Formula & Space group & Case & Functional & Remark & net magnetic moment μ [Bohr magnetons per atom] \\
\hline
Sr2Cr2O5 & Pmmm & spins ferromagnetic & revTPSS & doubtful & 0.58 \\